Relaxed structures from a DFT study of these cases:
- a Ga dangling bond (backed by three N) with added O near the interface of Al2O3 on Al0.25Ga0.75N(0001)
- a Ga dangling bond (backed by three N) near the interface of Al2O3 on Al0.25Ga0.75N(0001)

They can include metastable forms and reference structures, such as a clean host or a free molecule. Learned potentials proposed many of the starting structures, and made any amorphous part.

A periodic cell (Al71Ga56H3N75O80, charge +1), relaxed in r2SCAN:
285
Lattice="11.4785 0 0 -0.4415 11.47 0 -0.3357 -0.4538 23.5157" pbc="T T T"
N 3.486 0.892 0.018
N 5.572 3.185 0.044
N 2.525 4.005 0.123
N 10.944 4.8 0.117
N 7.839 5.502 0.073
N 0.795 10.098 0.068
N 0.349 1.689 0.202
N 8.717 2.405 0.159
N 4.705 6.297 0.21
N 6.916 8.601 0.193
N 6.53 0.172 0.324
N 1.729 7.089 0.281
N 10.035 7.852 0.335
N 3.944 9.337 0.26
N 9.107 10.929 0.338
Al 5.167 1.465 0.727
Ga 2.175 2.185 0.721
Ga 10.469 3.014 0.75
Ga 7.343 3.727 0.688
Ga 4.315 4.471 0.767
Ga 1.215 5.262 0.802
Ga 9.567 6.007 0.81
Ga 6.533 6.771 0.781
Al 3.479 7.582 0.847
Ga 2.559 10.63 0.76
Ga 10.95 11.346 0.809
Al 8.276 0.727 0.886
Ga 0.349 8.36 0.854
Ga 8.661 9.099 0.905
Al 5.659 9.844 0.864
N 5.159 1.402 2.676
N 2.143 2.179 2.701
N 10.505 2.981 2.708
N 7.386 3.736 2.692
N 4.304 4.5 2.729
N 6.511 6.809 2.74
N 3.385 7.57 2.737
N 2.541 10.678 2.725
N 8.229 0.693 2.77
N 1.229 5.316 2.759
N 9.602 6.025 2.768
N 0.383 8.317 2.799
N 8.714 9.102 2.826
N 5.649 9.902 2.754
N 10.937 11.381 2.757
Al 6.488 0.194 3.338
Al 3.43 0.941 3.333
Ga 0.356 1.71 3.346
Ga 8.725 2.489 3.348
Ga 5.625 3.203 3.313
Ga 2.535 3.987 3.337
Ga 4.739 6.294 3.347
Ga 3.856 9.374 3.346
Ga 10.941 4.759 3.375
Ga 7.821 5.514 3.351
Al 1.671 7.056 3.375
Ga 10.06 7.817 3.382
Ga 6.939 8.589 3.403
Ga 0.799 10.124 3.394
Ga 9.152 10.902 3.393
N 6.503 0.19 5.247
N 3.39 0.906 5.256
N 0.304 1.737 5.311
N 8.773 2.494 5.319
N 5.63 3.225 5.278
N 2.53 3.992 5.295
N 10.917 4.72 5.34
N 7.8 5.56 5.309
N 4.781 6.328 5.309
N 1.65 7.051 5.279
N 10.024 7.852 5.34
N 3.825 9.399 5.306
N 0.814 10.139 5.347
N 6.974 8.574 5.362
N 9.158 10.854 5.362
Ga 11.387 -0.063 5.943
Ga 8.264 0.702 5.904
Ga 5.156 1.445 5.891
Ga 2.09 2.208 5.935
Al 10.5 2.974 5.936
Ga 7.397 3.754 5.9
Ga 4.306 4.521 5.879
Ga 1.211 5.27 5.945
Ga 9.595 6.037 5.913
Al 6.515 6.815 5.9
Ga 3.415 7.591 5.913
Ga 0.335 8.342 5.94
Al 8.719 9.093 5.924
Ga 5.616 9.875 5.907
Al 2.537 10.643 5.928
N 4.259 4.509 7.823
N 6.518 6.815 7.79
N 8.736 9.109 7.835
N 2.548 10.619 7.838
N -0.06 -0.024 7.92
N 8.257 0.735 7.892
N 5.139 1.459 7.854
N 2.053 2.248 7.918
N 10.496 2.92 7.856
N 7.419 3.724 7.86
N 1.241 5.245 7.928
N 9.607 6.024 7.862
N 3.42 7.635 7.871
N 0.335 8.34 7.9
N 5.566 9.883 7.87
Al 8.741 2.497 8.408
Ga 5.61 3.253 8.426
Ga 4.743 6.308 8.409
Ga 6.94 8.613 8.436
Ga 9.2 10.905 8.399
Ga 6.456 0.195 8.463
Ga 3.373 0.936 8.51
Al 0.337 1.713 8.538
Al 2.564 3.991 8.469
Ga 10.902 4.738 8.502
Ga 7.829 5.542 8.459
Ga 1.667 7.071 8.509
Ga 10.051 7.799 8.508
Al 3.834 9.384 8.475
Ga 0.79 10.117 8.556
N 8.761 2.504 10.319
N 4.744 6.277 10.331
N 8.894 10.739 10.337
N 5.586 3.277 10.367
N 2.652 4.011 10.382
N 7.807 5.54 10.415
N 6.88 8.642 10.366
N 3.84 9.418 10.376
N 6.385 0.215 10.513
N 3.34 0.9 10.485
N 0.339 1.719 10.488
N 10.87 4.686 10.476
N 1.675 7.054 10.487
N 10.056 7.733 10.457
N 0.82 10.08 10.536
Ga 8.157 0.768 10.743
Ga 7.373 3.747 10.909
Ga 1.224 5.221 10.889
Ga 5.062 1.549 11.049
Al 4.372 4.573 10.989
Ga 6.471 6.833 10.972
Ga 3.481 7.596 10.987
Ga 8.677 8.974 11.02
Al 5.581 9.87 10.995
Ga 2.105 2.285 11.069
Al 10.464 2.922 11.054
Al 2.565 10.604 11.135
Ga 9.543 5.983 11.187
Ga 0.318 8.269 11.169
Ga 0.161 -0.04 11.389
O 9.761 0.073 11.591
O 7.337 3.294 12.716
O 4.764 4.759 12.746
O 1.18 5.003 12.715
O 6.639 7.31 12.732
O 5.399 9.869 12.735
O 3.907 7.467 12.781
O 9.099 8.926 12.818
O 4.712 2.036 12.857
O 10.405 2.98 12.868
O 2.658 10.784 12.926
O 1.867 2.44 12.986
O 9.025 6.065 13.022
O 0.253 7.865 13.064
O -0.095 10.674 13.078
Al 5.692 3.375 13.635
Al 8.195 7.612 13.578
Al 0.508 3.593 13.683
Al 5.368 8.255 13.711
Al 8.759 2.859 13.752
Al 4.012 6.021 13.811
Al 0.859 6.368 13.802
Al 4.227 10.688 13.822
Al 3.3 2.177 14.009
Al 10.621 9.163 13.98
Al 1.209 11.133 14.291
O 8.665 1.192 14.409
O -0.34 5.311 14.588
O 2.432 6.162 14.659
O 5.544 0.396 14.792
Al 9.361 5.675 14.825
O 7.001 8.537 14.758
O 4.167 3.539 14.853
O 5.136 6.75 14.923
O 4.288 9.278 14.873
O 3.087 0.715 15.036
O 9.639 7.58 14.989
O 0.447 0.784 15.071
O 6.732 2.895 15.063
O 9.049 3.918 15.075
O 9.508 10.178 15.106
Al 10.162 0.444 15.186
O 0.809 9.616 15.18
Al 7.062 1.056 15.391
O 0.894 3.345 15.404
O 7.55 5.833 15.528
Al 8.038 9.531 15.843
Al 6.54 7.219 16.028
Al 7.506 4.123 16.197
Al -0.082 4.734 16.343
Al 4.519 0.756 16.357
Al 2.382 6.351 16.43
O 7.3 11.016 16.373
Al 0.54 1.921 16.544
Al 4.352 3.861 16.601
Al 4.059 9.023 16.567
O 10.236 1.355 16.673
O 9.773 5.676 16.813
O 0.75 6.169 16.844
O 2.555 8.088 16.765
Al 1.018 9.08 16.823
Al 9.678 7.458 16.924
O 6.171 1.331 17.001
O 8.016 8.158 16.98
O 3.831 2.265 17.15
O 5.938 4.415 17.228
O 5.339 7.94 17.23
O 3.268 5.105 17.301
O 10.82 8.772 17.319
O 3.962 10.659 17.292
O -0.192 3.406 17.552
O 8.488 3.709 17.683
Al 7.172 0.282 17.91
Al 9.604 2.384 17.943
O 1.485 1.302 17.972
O 1.584 9.797 18.393
O 8.495 1.094 18.636
Al 9.086 5.244 18.571
Al 3.297 2.241 18.836
O 9.731 7.098 18.864
Al 5.076 7.579 18.954
Al 10.276 9.208 18.988
Al 1.519 -0.083 19.099
Al 5.897 4.548 19.058
O 5.903 10.709 19.073
O 2.112 3.581 19.219
O 8.677 10.015 19.212
Al 4.083 10.569 19.218
O -0.636 10.92 19.181
Al 0.282 3.35 19.338
Al 2.926 5.218 19.255
O 4.651 5.915 19.306
O 3.753 8.727 19.275
O 1.683 6.557 19.36
O 3.395 0.528 19.466
O 10.556 2.051 19.465
O 4.802 3.19 19.535
O 10.651 4.834 19.504
Al 1.953 8.36 19.547
Al 9.842 0.386 19.571
O 7.53 5.13 19.581
Al -0.181 6.569 19.709
Al 7.101 9.611 19.732
O 6.501 8.013 19.815
O 0.116 8.424 19.967
O 1.578 -0.342 21.022
O 6.706 1.984 21.227
O 0.539 3.511 21.223
O 3.038 5.039 21.178
O 3.982 10.534 21.193
O 9.288 0.529 21.295
O 3.402 2.204 21.425
Al 5.225 2.852 21.428
O 5.789 4.678 21.428
O 2.046 8.587 21.36
O 8.925 3.764 21.474
Al 7.585 5.05 21.518
O 10.81 6.284 21.468
O 7.221 9.686 21.504
Al 3.177 0.378 21.552
O 8.014 6.846 21.613
O 4.819 7.558 21.603
O 10.011 9.2 21.625
Al 0.467 9.521 21.633
Al 10.586 4.459 21.712
Al 8.324 2.037 21.776
Al 2.232 3.553 21.755
Al 6.62 7.996 21.76
Al 4.463 5.813 21.857
Al 3.671 8.926 21.909
Al 9.623 7.461 22.022
Al 8.736 10.398 22.034
H 0.007 1.212 22.696
H 6.226 -0.3 22.813
H 1.358 6.66 22.776

A periodic cell (Al71Ga56H3N75O80, net moment 1 μB), relaxed in r2SCAN:
285
Lattice="11.4785 0 0 -0.4415 11.47 0 -0.3357 -0.4538 23.5157" pbc="T T T"
N 3.485 0.887 0.022
N 5.574 3.177 0.048
N 2.523 3.998 0.126
N 10.945 4.793 0.111
N 7.841 5.493 0.07
N 0.795 10.095 0.065
N 0.35 1.682 0.202
N 8.717 2.394 0.153
N 4.705 6.29 0.201
N 6.915 8.591 0.189
N 6.529 0.163 0.319
N 1.729 7.082 0.278
N 10.037 7.842 0.324
N 3.939 9.33 0.256
N 9.108 10.92 0.334
Al 5.168 1.458 0.73
Ga 2.176 2.179 0.728
Ga 10.469 3.006 0.748
Ga 7.344 3.718 0.688
Ga 4.317 4.465 0.766
Ga 1.214 5.254 0.803
Ga 9.567 5.998 0.806
Ga 6.533 6.76 0.779
Al 3.482 7.573 0.844
Ga 0.35 8.355 0.85
Ga 2.559 10.625 0.764
Ga 10.95 11.339 0.809
Al 8.277 0.718 0.884
Ga 8.662 9.088 0.9
Al 5.658 9.835 0.861
N 5.162 1.392 2.678
N 2.146 2.169 2.705
N 10.508 2.971 2.705
N 7.389 3.727 2.692
N 4.306 4.493 2.729
N 6.513 6.802 2.737
N 3.391 7.564 2.735
N 5.652 9.896 2.75
N 2.545 10.672 2.729
N 8.231 0.684 2.765
N 1.233 5.307 2.759
N 9.606 6.016 2.762
N 0.387 8.31 2.794
N 8.716 9.093 2.819
N 10.941 11.373 2.755
Al 6.493 0.186 3.345
Al 3.435 0.935 3.344
Ga 5.627 3.194 3.318
Ga 2.539 3.977 3.344
Ga 0.359 1.701 3.354
Ga 8.728 2.478 3.354
Ga 10.943 4.75 3.376
Ga 7.824 5.507 3.351
Ga 4.743 6.286 3.352
Al 1.676 7.048 3.373
Ga 10.062 7.809 3.379
Ga 6.941 8.583 3.407
Ga 3.862 9.368 3.352
Ga 0.802 10.118 3.4
Ga 9.155 10.894 3.394
N 6.513 0.183 5.25
N 3.399 0.901 5.268
N 0.309 1.725 5.314
N 8.779 2.482 5.317
N 5.631 3.214 5.279
N 2.535 3.977 5.301
N 10.923 4.713 5.337
N 7.804 5.555 5.304
N 4.787 6.319 5.312
N 1.661 7.043 5.273
N 10.029 7.844 5.332
N 3.837 9.395 5.309
N 6.979 8.571 5.362
N 0.822 10.132 5.351
N 9.166 10.845 5.352
Ga 8.277 0.686 5.928
Ga 5.17 1.432 5.915
Al 10.506 2.965 5.941
Ga 7.402 3.745 5.897
Ga 4.311 4.51 5.89
Ga 1.22 5.262 5.946
Ga 9.598 6.031 5.914
Al 6.523 6.813 5.907
Ga 3.424 7.589 5.919
Ga 0.341 8.33 5.933
Al 8.727 9.089 5.929
Ga 5.627 9.877 5.931
Al 2.548 10.638 5.935
Ga 11.385 -0.075 5.961
Ga 2.089 2.194 5.958
N 10.508 2.916 7.847
N 7.42 3.719 7.841
N 4.263 4.5 7.832
N 6.527 6.817 7.795
N 8.748 9.1 7.824
N 2.566 10.614 7.844
N -0.06 -0.045 7.929
N 8.283 0.719 7.896
N 5.157 1.444 7.877
N 2.046 2.228 7.946
N 1.257 5.239 7.919
N 9.611 6.02 7.857
N 3.432 7.639 7.873
N 0.343 8.323 7.885
N 5.583 9.893 7.892
Al 8.746 2.49 8.415
Ga 5.624 3.244 8.437
Ga 4.752 6.308 8.412
Ga 6.961 8.62 8.447
Ga 6.506 0.206 8.532
Ga 3.388 0.93 8.536
Al 2.567 3.976 8.484
Ga 10.915 4.736 8.493
Ga 7.833 5.529 8.461
Ga 1.68 7.064 8.508
Ga 10.054 7.798 8.504
Al 3.853 9.385 8.498
Ga 0.796 10.107 8.521
Ga 9.197 10.881 8.496
Al 0.313 1.691 8.577
N 8.771 2.556 10.271
N 4.763 6.287 10.327
N 5.598 3.273 10.372
N 2.652 3.985 10.391
N 7.806 5.542 10.412
N 6.937 8.69 10.38
N 3.868 9.42 10.405
N 9.167 10.867 10.422
N 3.359 0.903 10.514
N 0.264 1.716 10.53
N 10.896 4.746 10.452
N 1.702 7.045 10.479
N 10.057 7.767 10.453
N 1.008 9.894 10.477
N 6.479 0.234 10.563
Ga 7.394 3.728 10.922
Ga 1.247 5.218 10.898
Ga 8.304 0.777 10.959
Al 4.387 4.571 10.977
Ga 6.497 6.857 10.963
Ga 3.499 7.585 11.02
Ga 8.743 9.101 11.007
Al 5.623 9.896 11.023
Ga 5.103 1.548 11.079
Ga 2.057 2.244 11.09
Al 10.443 3.007 11.06
Ga 9.54 6.011 11.159
Ga 0.317 8.221 11.182
Al 2.602 10.629 11.182
Ga 10.908 0.225 11.615
O 9.383 1.095 12.46
O 7.367 3.196 12.726
O 4.834 4.755 12.709
O 1.295 5.082 12.734
O 6.611 7.299 12.73
O 10.527 3.249 12.841
O 3.863 7.368 12.818
O 9.063 8.951 12.83
O 5.363 9.829 12.757
O 4.703 2.054 12.898
O -0.174 10.672 12.927
O 1.868 2.48 12.989
O 9.029 6.102 12.98
O 2.632 10.796 12.971
O 0.244 7.893 13.073
Al 8.922 2.618 13.596
Al 5.743 3.386 13.582
Al 8.167 7.614 13.572
Al 0.566 3.682 13.686
Al 5.312 8.176 13.722
Al 0.879 6.417 13.819
Al 4.213 10.646 13.848
Al 3.974 5.879 13.874
Al 3.283 2.262 14.032
Al 10.558 9.159 13.978
Al 1.578 -0.269 14.21
O -0.315 5.338 14.592
Al 9.347 5.603 14.732
O 2.399 6.202 14.733
O 5.469 0.373 14.842
O 8.583 1.269 14.788
O 4.023 3.756 14.806
O 6.959 8.499 14.766
O 8.985 3.847 14.921
O 5.114 6.685 14.938
O 4.246 9.23 14.883
O 0.336 0.823 14.976
O 9.639 7.573 14.967
O 2.992 0.808 15.06
O 6.51 2.921 15.136
O 0.749 9.696 15.143
O 9.441 10.163 15.125
Al 10.084 0.418 15.3
O 0.904 3.357 15.413
Al 6.954 1.095 15.48
O 7.556 5.81 15.455
Al 7.968 9.498 15.867
Al 6.521 7.159 16.021
Al 7.516 4.095 16.108
Al -0.097 4.721 16.342
Al 4.442 0.759 16.371
O 7.193 10.933 16.448
Al 0.552 1.905 16.521
Al 2.33 6.362 16.49
Al 4.368 3.932 16.561
Al 4.03 9.007 16.581
O 10.339 1.204 16.832
O 9.745 5.627 16.765
O 2.492 8.112 16.773
Al 0.988 9.146 16.791
O 0.713 6.128 16.942
Al 9.673 7.422 16.877
O 7.997 8.093 16.971
O 6.099 1.306 17.078
O 3.826 2.331 17.101
O 5.945 4.488 17.219
O 5.31 7.915 17.228
O 3.272 5.141 17.337
O 10.805 8.765 17.285
O 3.914 10.65 17.297
O -0.219 3.374 17.536
O 8.479 3.665 17.622
Al 9.603 2.352 17.939
Al 7.135 0.26 17.95
O 1.526 1.303 17.952
O 1.56 9.816 18.387
Al 9.076 5.21 18.526
O 8.466 1.086 18.651
Al 3.278 2.251 18.785
O 9.73 7.064 18.816
Al 5.895 4.548 19.037
Al 5.063 7.571 18.954
Al 10.272 9.201 18.953
Al 1.511 -0.071 19.103
O 5.876 10.685 19.112
O 2.097 3.578 19.209
O 8.671 9.995 19.2
Al 4.06 10.566 19.22
O -0.641 10.913 19.186
Al 0.269 3.341 19.327
Al 2.927 5.21 19.26
O 4.653 5.913 19.346
O 3.733 8.721 19.267
O 1.69 6.552 19.377
O 3.396 0.545 19.463
O 10.544 2.045 19.482
O 4.789 3.195 19.522
O 10.638 4.812 19.484
Al 1.931 8.357 19.528
Al 9.833 0.376 19.559
O 7.538 5.095 19.567
Al -0.188 6.549 19.668
Al 7.097 9.59 19.73
O 6.493 7.995 19.814
O 0.098 8.408 19.938
O 1.57 -0.332 21.022
O 6.7 1.976 21.224
O 0.538 3.505 21.219
O 3.034 5.025 21.183
O 3.959 10.529 21.192
O 9.28 0.513 21.289
O 2.027 8.591 21.347
O 3.405 2.204 21.44
Al 5.219 2.849 21.412
O 5.792 4.668 21.432
O 10.804 6.271 21.441
O 8.924 3.751 21.475
Al 7.587 5.035 21.505
O 7.226 9.667 21.501
Al 3.172 0.382 21.554
O 8.012 6.833 21.604
O 4.81 7.559 21.605
O 10.015 9.19 21.625
Al 0.458 9.524 21.626
Al 10.584 4.449 21.703
Al 8.321 2.024 21.769
Al 2.228 3.544 21.759
Al 4.463 5.806 21.841
Al 6.615 7.983 21.759
Al 3.653 8.92 21.905
Al 9.626 7.448 22.009
Al 8.738 10.385 22.031
H 0.012 1.205 22.695
H 6.223 -0.306 22.809
H 1.359 6.649 22.772

A periodic cell (Al71Ga56H3N75O80, charge +1), relaxed in HSE06:
285
Lattice="11.4785 0 0 -0.4415 11.47 0 -0.3357 -0.4538 23.5157" pbc="T T T"
N 3.484 0.893 0.02
N 5.571 3.186 0.054
N 2.525 4.004 0.121
N 10.945 4.798 0.122
N 7.838 5.502 0.081
N 0.795 10.1 0.072
N 0.349 1.689 0.214
N 8.718 2.405 0.168
N 4.705 6.298 0.212
N 6.915 8.602 0.197
N 6.529 0.172 0.333
N 1.728 7.09 0.288
N 10.035 7.852 0.337
N 3.942 9.339 0.26
N 9.107 10.93 0.339
Al 5.166 1.465 0.732
Ga 2.176 2.186 0.725
Ga 7.343 3.726 0.694
Ga 10.47 3.013 0.761
Ga 4.312 4.473 0.769
Ga 1.217 5.262 0.804
Ga 9.567 6.007 0.811
Ga 6.532 6.773 0.783
Al 3.48 7.583 0.85
Ga 2.559 10.632 0.761
Ga 10.949 11.346 0.815
Al 8.277 0.726 0.893
Ga 0.349 8.361 0.858
Ga 8.661 9.102 0.906
Al 5.658 9.845 0.869
N 5.161 1.403 2.683
N 2.142 2.179 2.706
N 10.504 2.978 2.72
N 7.389 3.736 2.7
N 4.304 4.502 2.731
N 6.514 6.812 2.743
N 3.39 7.571 2.739
N 2.541 10.678 2.727
N 8.233 0.692 2.777
N 1.231 5.312 2.761
N 9.604 6.024 2.771
N 0.384 8.318 2.803
N 8.717 9.102 2.828
N 5.652 9.902 2.76
N 10.937 11.379 2.763
Al 6.492 0.195 3.345
Al 3.43 0.941 3.334
Ga 5.626 3.206 3.315
Ga 2.538 3.986 3.341
Ga 4.744 6.295 3.349
Ga 3.858 9.376 3.345
Ga 0.355 1.706 3.356
Ga 8.725 2.486 3.359
Ga 10.942 4.758 3.378
Ga 7.823 5.516 3.354
Al 1.674 7.054 3.373
Ga 10.06 7.817 3.385
Ga 6.946 8.59 3.408
Ga 0.8 10.125 3.4
Ga 9.154 10.9 3.402
N 6.513 0.195 5.26
N 3.391 0.908 5.257
N 0.301 1.728 5.322
N 8.77 2.487 5.336
N 5.631 3.23 5.279
N 2.533 3.987 5.298
N 10.92 4.717 5.343
N 7.804 5.562 5.313
N 4.788 6.33 5.312
N 1.659 7.046 5.276
N 10.028 7.851 5.344
N 3.833 9.399 5.302
N 6.986 8.579 5.368
N 0.816 10.138 5.352
N 9.161 10.855 5.371
Ga 8.275 0.694 5.931
Ga 5.156 1.449 5.886
Ga 2.085 2.206 5.938
Al 10.501 2.971 5.941
Ga 7.397 3.757 5.901
Ga 4.306 4.524 5.881
Ga 1.216 5.265 5.945
Ga 9.6 6.036 5.914
Al 6.523 6.822 5.905
Ga 3.422 7.594 5.91
Ga 0.344 8.336 5.934
Al 8.732 9.097 5.941
Ga 5.623 9.876 5.906
Al 2.545 10.642 5.92
Ga 11.385 -0.072 5.969
N 5.132 1.473 7.847
N 4.256 4.517 7.826
N 6.53 6.833 7.799
N 2.567 10.617 7.825
N -0.068 -0.049 7.945
N 8.263 0.732 7.949
N 2.04 2.241 7.921
N 10.494 2.917 7.86
N 7.415 3.736 7.86
N 1.246 5.238 7.926
N 9.617 6.019 7.86
N 3.432 7.637 7.868
N 0.353 8.321 7.886
N 8.762 9.12 7.855
N 5.583 9.89 7.867
Al 8.739 2.514 8.413
Ga 5.607 3.264 8.421
Ga 4.754 6.315 8.408
Ga 6.965 8.636 8.44
Ga 6.442 0.207 8.457
Ga 3.366 0.935 8.498
Al 0.321 1.697 8.546
Al 2.563 3.983 8.473
Ga 10.911 4.732 8.504
Ga 7.839 5.556 8.454
Ga 1.684 7.06 8.505
Ga 10.074 7.79 8.505
Al 3.855 9.386 8.469
Ga 0.819 10.091 8.537
Ga 9.184 10.908 8.501
N 8.746 2.597 10.315
N 4.778 6.294 10.331
N 5.585 3.299 10.363
N 2.651 3.986 10.387
N 7.818 5.595 10.411
N 6.966 8.734 10.378
N 3.89 9.421 10.367
N 6.345 0.252 10.473
N 3.316 0.9 10.469
N 0.285 1.67 10.501
N 10.885 4.681 10.476
N 1.717 7.025 10.479
N 10.109 7.708 10.451
N 0.918 10.011 10.497
N 9.396 10.741 10.517
Ga 7.98 1.004 10.869
Ga 7.352 3.832 10.913
Ga 1.238 5.207 10.892
Ga 5.009 1.58 11.024
Al 4.369 4.588 10.988
Ga 6.499 6.902 10.958
Ga 3.507 7.607 10.976
Ga 8.784 8.994 11.03
Al 5.612 9.908 11.007
Ga 2.057 2.253 11.074
Al 10.462 2.928 11.062
Al 2.59 10.595 11.114
Ga 0.084 -0.194 11.222
Ga 9.565 5.986 11.191
Ga 0.372 8.24 11.158
O 9.198 -0.022 11.673
O 7.321 3.238 12.689
O 1.17 4.992 12.716
O 6.633 7.342 12.723
O 5.377 9.907 12.739
O 4.692 2.032 12.84
O 4.761 4.76 12.753
O 3.915 7.485 12.773
O 9.124 8.876 12.83
O 10.386 2.993 12.871
O 2.631 10.782 12.906
O 1.855 2.437 12.985
O 9.007 6.048 13.022
O -0.168 10.679 12.993
O 0.269 7.851 13.055
Al 5.671 3.357 13.635
Al 8.188 7.599 13.585
Al 0.495 3.586 13.681
Al 5.365 8.287 13.707
Al 8.744 2.865 13.761
Al 4.023 6.046 13.8
Al 0.861 6.356 13.803
Al 4.189 10.713 13.831
Al 3.288 2.163 14.002
Al 10.615 9.162 13.955
Al 1.164 11.132 14.216
O 8.655 1.202 14.415
O -0.345 5.305 14.586
O 2.443 6.158 14.646
O 5.535 0.414 14.787
Al 9.358 5.678 14.829
O 7 8.544 14.754
O 4.168 3.505 14.856
O 5.138 6.774 14.915
O 4.282 9.298 14.872
O 3.086 0.687 15.007
O 0.435 0.782 15.035
O 6.736 2.904 15.05
O 9.627 7.566 14.995
O 9.035 3.928 15.075
O 0.768 9.624 15.135
O 9.502 10.179 15.088
Al 10.154 0.443 15.164
Al 7.058 1.057 15.387
O 0.876 3.335 15.4
O 7.541 5.84 15.54
Al 8.042 9.532 15.83
Al 6.537 7.235 16.023
Al 7.502 4.128 16.198
Al -0.086 4.727 16.338
Al 4.518 0.754 16.351
Al 2.383 6.349 16.418
O 7.297 11.014 16.36
Al 0.532 1.909 16.53
Al 4.35 3.849 16.602
Al 4.05 9.025 16.563
O 10.24 1.35 16.656
O 2.539 8.096 16.73
O 9.773 5.67 16.812
O 0.755 6.157 16.825
Al 1.001 9.088 16.786
Al 9.666 7.452 16.921
O 6.173 1.327 16.993
O 8.011 8.167 16.974
O 3.829 2.254 17.154
O 5.934 4.401 17.23
O 5.328 7.941 17.229
O 3.27 5.104 17.294
O 10.813 8.767 17.307
O 3.962 10.66 17.291
O -0.196 3.401 17.549
O 8.489 3.703 17.679
Al 7.174 0.273 17.897
Al 9.61 2.377 17.93
O 1.476 1.295 17.96
O 1.566 9.792 18.368
O 8.501 1.082 18.619
Al 9.088 5.233 18.569
Al 3.301 2.242 18.842
O 9.728 7.089 18.854
Al 5.067 7.584 18.953
Al 10.281 9.213 18.977
Al 1.516 -0.086 19.086
Al 5.894 4.548 19.058
O 5.904 10.708 19.068
O 2.111 3.577 19.22
O 8.681 10.009 19.226
Al 4.081 10.569 19.212
O -0.64 10.922 19.18
Al 0.278 3.347 19.333
Al 2.922 5.218 19.251
O 4.648 5.918 19.302
O 3.739 8.73 19.263
O 1.676 6.559 19.352
O 3.388 0.525 19.462
O 10.55 2.051 19.458
O 4.8 3.194 19.54
O 10.651 4.831 19.502
Al 1.939 8.364 19.535
Al 9.838 0.387 19.57
O 7.529 5.121 19.582
Al -0.189 6.567 19.705
Al 7.101 9.614 19.736
O 6.486 8.023 19.82
O 0.107 8.422 19.963
O 1.577 -0.346 21.016
O 6.707 2 21.239
O 0.538 3.514 21.22
O 3.039 5.038 21.175
O 3.975 10.532 21.186
O 9.28 0.531 21.294
O 3.403 2.201 21.424
Al 5.223 2.858 21.435
O 5.785 4.682 21.433
O 2.039 8.588 21.351
Al 3.172 0.374 21.548
O 8.925 3.766 21.485
Al 7.582 5.048 21.522
O 10.798 6.282 21.463
O 7.222 9.684 21.507
O 8.006 6.847 21.617
O 4.812 7.56 21.606
O 10.014 9.2 21.636
Al 0.465 9.523 21.633
Al 2.232 3.552 21.75
Al 10.585 4.458 21.715
Al 8.322 2.04 21.786
Al 6.614 7.998 21.764
Al 4.459 5.814 21.859
Al 3.662 8.926 21.906
Al 9.618 7.461 22.024
Al 8.737 10.398 22.033
H 0.004 1.214 22.71
H 6.227 -0.301 22.824
H 1.362 6.663 22.785
